DFT results

BaMgO2 (P3_121) / an optimally tuned hybrid (PBE-based, with a spin-orbit correction) / calculated lowest direct band gap minus fundamental band gap from the optimally tuned hybrid: 0.11 eV